- low-density amorphous InGaZnO4 (4.75 g/cm³), In atom (bonded to 5 O at 2.00 to 2.25 Å), undefected host, quenched structure no. 5: r2SCAN meta-GGA (remark: such values missed their lab check, which had only other elements; a learned potential made the glass; the sign means little, as η is near 1) quadrupole coupling constant C_Q of ¹¹⁵In -211 MHz, EFG asymmetry parameter η 0.96
- amorphous form of In2O3, In atom (bonded to 6 O; 3.24 Å from the defect) at interstitial H (charge -1; as a hydroxyl; nearest metals In at 2.6 Å, In at 2.7 Å, In at 3.0 Å, In at 3.2 Å and In at 3.2 Å): LAK on r²SCAN geometries (remark: such values missed their lab check, which had only other elements; a learned potential made the glass; it may ionize in a larger cell; metals trap two of the electrons, and in HSE06 such forms are almost never as stable as charge +1; includes a lasting rearrangement of the glass) quadrupole coupling constant C_Q of ¹¹⁵In 123 MHz
- In-Ga-Zn oxide (amorphous, 5:1:3 metal atomic ratio), In atom (bonded to 5 O; to 6 O without the defect; 3.33 Å from the defect) at an O vacancy holding two H (charge +2; as one H on metal and a hydroxyl; the missing O was bonded to 3 In and 1 Ga; nearest metals Ga at 1.8 Å, In at 2.3 Å, In at 2.3 Å, In at 2.3 Å and In at 3.5 Å): LAK on r²SCAN geometries (remark: such values missed their lab check, which had only other elements; a learned potential made the glass) quadrupole coupling constant C_Q of ¹¹⁵In 314 MHz
- amorphous In-Ga-Zn oxide (In:Ga:Zn = 4:2:3), In atom (bonded to 6 O; 3.94 Å from the defect) at an O vacancy holding two H (charge +2; as one H on metal and a hydroxyl; the missing O was bonded to 3 In; nearest metals In at 2.0 Å, In at 2.2 Å, In at 2.2 Å, Ga at 3.0 Å and Zn at 3.1 Å): LAK on r²SCAN geometries (remark: such values missed their lab check, which had only other elements; a learned potential made the glass) quadrupole coupling constant C_Q of ¹¹⁵In -150 MHz
- amorphous In-Ga-Zn oxide (In:Ga:Zn = 1:2:1), In atom (with a share of the trapped electrons; neighbours O at 2.18, 2.22, 2.32 and 2.38 Å; nearest metal Zn at 2.67 Å; 1.62 Å from the defect) at an O vacancy holding one H (charge -1; as H on metal; the missing O was bonded to 3 Ga; nearest metals In at 1.6 Å, Zn at 1.7 Å, In at 2.6 Å, Ga at 2.7 Å and Zn at 3.9 Å): LAK on r²SCAN geometries (remark: such values missed their lab check, which had only other elements; a learned potential made the glass; metals trap two of the electrons, and in HSE06 such forms are almost never as stable as charge +1) quadrupole coupling constant C_Q of ¹¹⁵In -302 MHz, EFG asymmetry parameter η 0.41
- In-Ga-Zn oxide (amorphous, 3:1:1 metal atomic ratio), In atom (bonded to 6 O at 2.07 to 2.36 Å), undefected host, quenched structure no. 2: LAK on r²SCAN geometries (remark: such values missed their lab check, which had only other elements; a learned potential made the glass) quadrupole coupling constant C_Q of ¹¹⁵In 206 MHz
- amorphous In-Ga-Zn oxide (In:Ga:Zn = 10:1:1), In atom (with a share of the trapped electrons; neighbours O at 2.09, 2.10 and 2.17 Å; nearest metal In at 3.01 Å; 1.44 Å from the defect) at an O vacancy (charge 0; the missing O was bonded to 3 In; nearest metals In at 1.4 Å, In at 2.1 Å, In at 2.2 Å, In at 3.2 Å and In at 3.6 Å): HSE06 on r²SCAN geometries (remark: such values missed their lab check, which had only other elements; a learned potential made the glass) quadrupole coupling constant C_Q of ¹¹⁵In -232 MHz, EFG asymmetry parameter η 0.18
- amorphous oxide of In and Zn in the atomic ratio 1:3, In atom (bonded to 5 O and 1 H; to 6 O without the defect; 1.85 Å from the defect) at an O vacancy holding two H (charge +2; as one H on metal and a hydroxyl; the missing O was bonded to 3 In and 1 Zn; nearest metals Zn at 2.1 Å, In at 2.1 Å, In at 2.2 Å, In at 2.7 Å and Zn at 2.8 Å): HSE06 on r²SCAN geometries (remark: such values missed their lab check, which had only other elements; a learned potential made the glass) quadrupole coupling constant C_Q of ¹¹⁵In -241 MHz
- In-Ga-Zn oxide (amorphous, 2:2:1 metal atomic ratio), In atom (bonded to 5 O; 3.63 Å from the defect) at interstitial H (charge +1; as a hydroxyl; nearest metals Zn at 2.5 Å, Zn at 2.7 Å, Ga at 2.8 Å, In at 2.8 Å and In at 2.9 Å): HSE06 on r²SCAN geometries (remark: such values missed their lab check, which had only other elements; a learned potential made the glass) quadrupole coupling constant C_Q of ¹¹⁵In 120 MHz
- amorphous oxide of In and Ga in the atomic ratio 3:1, In atom (with a share of the trapped electrons; neighbours O at 2.12, 2.13, 2.27, 2.48 and 2.52 Å; nearest metal In at 2.98 Å; 3.8 Å from the defect) at interstitial H (charge -1; as a hydroxyl; nearest metals In at 2.6 Å, In at 2.8 Å, In at 2.8 Å, In at 2.9 Å and Ga at 3.0 Å): r2SCAN meta-GGA (remark: such values missed their lab check, which had only other elements; a learned potential made the glass; the structure isn't a minimum in HSE06; it may ionize in a larger cell; metals trap two of the electrons, and in HSE06 such forms are almost never as stable as charge +1; includes a lasting rearrangement of the glass; the sign means little, as η is near 1) quadrupole coupling constant C_Q of ¹¹⁵In 224 MHz, EFG asymmetry parameter η 0.97
- amorphous In-Ga-Zn oxide (In:Ga:Zn = 2:3:1), In atom (bonded to 5 O; 2.50 Å from the defect) at interstitial H (charge -1; as a hydroxyl; nearest metals Zn at 2.4 Å, In at 2.5 Å, In at 2.5 Å, In at 2.6 Å and In at 2.9 Å): r2SCAN meta-GGA (remark: such values missed their lab check, which had only other elements; a learned potential made the glass; metals trap two of the electrons, and in HSE06 such forms are almost never as stable as charge +1; includes a lasting rearrangement of the glass) quadrupole coupling constant C_Q of ¹¹⁵In 118 MHz, EFG asymmetry parameter η 0.30
- In-Ga-Zn oxide (amorphous, 1:1:2 metal atomic ratio), In atom (bonded to 6 O at 2.07 to 2.38 Å), undefected host, quenched structure no. 6: HSE06 on r²SCAN geometries (remark: such values missed their lab check, which had only other elements; a learned potential made the glass) quadrupole coupling constant C_Q of ¹¹⁵In -281 MHz
- In-Ga-Zn oxide (amorphous, 2:1:1 metal atomic ratio), In atom (bonded to 6 O at 2.09 to 2.36 Å), undefected host, quenched structure no. 7: HSE06 on r²SCAN geometries (remark: such values missed their lab check, which had only other elements; a learned potential made the glass) quadrupole coupling constant C_Q of ¹¹⁵In 136 MHz
- In-Ga-Zn oxide (amorphous, 3:1:2 metal atomic ratio), In atom (bonded to 5 O; to 6 O without the defect; 2.56 Å from the defect) at an O vacancy (charge +2; the missing O was bonded to 2 In and 1 Ga; nearest metals Ga at 2.4 Å, In at 2.6 Å, Ga at 3.2 Å, In at 3.3 Å and Zn at 3.4 Å): LAK on r²SCAN geometries (remark: such values missed their lab check, which had only other elements; a learned potential made the glass; the sign means little, as η is near 1) quadrupole coupling constant C_Q of ¹¹⁵In 168 MHz
- amorphous In-Zn oxide (In:Zn = 1:1), In atom (bonded to 6 O; 3.36 Å from the defect) at an O vacancy holding two H (charge +2; as one H on metal and a hydroxyl; the missing O was bonded to 2 In and 1 Zn; nearest metals Zn at 1.9 Å, In at 2.0 Å, In at 2.3 Å, In at 3.2 Å and In at 3.4 Å): HSE06 on r²SCAN geometries (remark: such values missed their lab check, which had only other elements; a learned potential made the glass) quadrupole coupling constant C_Q of ¹¹⁵In -141 MHz
- In-Ga-Zn oxide (amorphous, 3:2:1 metal atomic ratio), In atom (neighbours O at 2.14, 2.14, 2.19, 2.20 and 2.31 Å; H at 1.86 Å; nearest metal Ga at 3.01 Å; 1.86 Å from the defect) at an O vacancy holding one H (charge +1; as H on metal; the missing O was bonded to 3 In and 1 Ga; nearest metals Ga at 2.1 Å, In at 2.2 Å, In at 2.3 Å, In at 2.6 Å and Zn at 3.6 Å): r2SCAN meta-GGA (remark: such values missed their lab check, which had only other elements; a learned potential made the glass) quadrupole coupling constant C_Q of ¹¹⁵In 188 MHz, EFG asymmetry parameter η 0.51
- amorphous In-Ga oxide (In:Ga = 2:1), In atom (neighbours O at 2.16, 2.20, 2.24, 2.24 and 2.27 Å; H at 1.90 Å; nearest metal In at 3.27 Å; 1.9 Å from the defect) at an O vacancy holding two H (charge +2; as one H on metal and a hydroxyl; the missing O was bonded to 4 In; nearest metals In at 2.1 Å, In at 2.2 Å, In at 2.3 Å, In at 2.6 Å and In at 3.6 Å): LAK on r²SCAN geometries (remark: such values missed their lab check, which had only other elements; a learned potential made the glass) quadrupole coupling constant C_Q of ¹¹⁵In 77 MHz, EFG asymmetry parameter η 0.43
- In-Ga-Zn oxide (amorphous, 1:1:4 metal atomic ratio), In atom (bonded to 5 O; 2.65 Å from the defect) at interstitial H (charge +1; as a hydroxyl; nearest metals Zn at 2.3 Å, Zn at 2.4 Å, Zn at 2.5 Å, Zn at 2.6 Å and In at 2.7 Å): HSE06 on r²SCAN geometries (remark: such values missed their lab check, which had only other elements; a learned potential made the glass) quadrupole coupling constant C_Q of ¹¹⁵In 321 MHz
- amorphous oxide of In and Ga in the atomic ratio 1:5, In atom (bonded to 6 O; 3.35 Å from the defect) at an O vacancy (charge 0; the missing O was bonded to 2 In and 2 Ga; nearest metals In at 2.0 Å, In at 2.0 Å, Ga at 2.1 Å, Ga at 2.5 Å and Ga at 3.1 Å): LAK on r²SCAN geometries (remark: such values missed their lab check, which had only other elements; a learned potential made the glass) quadrupole coupling constant C_Q of ¹¹⁵In -414 MHz
- amorphous In-Ga-Zn oxide (In:Ga:Zn = 1:3:2), In atom (bonded to 6 O at 2.13 to 2.24 Å), defect-free, quenched sample 4: r²SCAN with semicore states (remark: such values missed their lab check, which had only other elements; a learned potential made the glass; the sign means little, as η is near 1) quadrupole coupling constant C_Q of ¹¹⁵In 148 MHz
- amorphous oxide of In and Ga in the atomic ratio 1:2, In atom (bonded to 5 O; to 6 O without the defect; 2.33 Å from the defect) at an O vacancy holding one H (charge +1; as H on metal; the missing O was bonded to 1 In and 2 Ga; nearest metals Ga at 1.9 Å, Ga at 2.0 Å, In at 2.3 Å, In at 3.3 Å and Ga at 3.5 Å): HSE06 on r²SCAN geometries (remark: such values missed their lab check, which had only other elements; a learned potential made the glass) quadrupole coupling constant C_Q of ¹¹⁵In 366 MHz
- In-Ga-Zn oxide (amorphous, 2:1:2 metal atomic ratio), In atom (with a share of the trapped electrons; neighbours O at 2.14, 2.28 and 2.50 Å; nearest metal Zn at 2.94 Å; 2.51 Å from the defect) at an O vacancy holding one H (charge -1; as H on metal; the missing O was bonded to 1 In, 1 Ga and 1 Zn; nearest metals Ga at 1.8 Å, Zn at 2.0 Å, In at 2.5 Å, Zn at 3.0 Å and Zn at 3.3 Å): r2SCAN meta-GGA (remark: such values missed their lab check, which had only other elements; a learned potential made the glass; it may ionize in a larger cell; metals trap two of the electrons, and in HSE06 such forms are almost never as stable as charge +1; includes a lasting rearrangement of the glass) quadrupole coupling constant C_Q of ¹¹⁵In -283 MHz, EFG asymmetry parameter η 0.89
- amorphous In-Ga-Zn oxide (In:Ga:Zn = 5:1:6), In atom (bonded to 6 O; 3.80 Å from the defect) at an O vacancy holding one H (charge -1; as H on metal; the missing O was bonded to 1 In, 1 Ga and 1 Zn; nearest metals Ga at 1.8 Å, Zn at 2.1 Å, In at 2.7 Å, In at 3.0 Å and Zn at 3.0 Å): LAK on r²SCAN geometries (remark: such values missed their lab check, which had only other elements; a learned potential made the glass; it may ionize in a larger cell; metals trap two of the electrons, and in HSE06 such forms are almost never as stable as charge +1; includes a lasting rearrangement of the glass) quadrupole coupling constant C_Q of ¹¹⁵In -123 MHz
- In-Ga-Zn oxide (amorphous, 4:1:1 metal atomic ratio), In atom (bonded to 6 O; 3.95 Å from the defect) at interstitial H (charge -1; as H on metal; nearest metals Zn at 1.7 Å, In at 2.1 Å, Ga at 2.2 Å, In at 3.2 Å and In at 3.7 Å): LAK on r²SCAN geometries (remark: such values missed their lab check, which had only other elements; a learned potential made the glass; usually not the lowest form at this charge; includes a lasting rearrangement of the glass) quadrupole coupling constant C_Q of ¹¹⁵In -132 MHz